Calculated properties

r2SCAN run on ordered Hf0.5Zr0.5C (R-3m) finished: resistivity at 300 K with current parallel to a = 16 μΩ·cm, c-axis resistivity at 300 K = 15 μΩ·cm
r2SCAN run on PtTe (platinum telluride) (R-3m) finished: resistivity at 300 K with current parallel to a = 11 μΩ·cm, c-axis resistivity at 300 K = 24 μΩ·cm
r2SCAN run on CaAl4 intermetallic (I4/mmm) finished: resistivity at 300 K with current parallel to a = 18 μΩ·cm, c-axis resistivity at 300 K = 49 μΩ·cm
r2SCAN run on BaMg2Si2 (barium magnesium silicide) (I4/mmm) finished: resistivity at 300 K with current parallel to a = 59 μΩ·cm, c-axis resistivity at 300 K = 81 μΩ·cm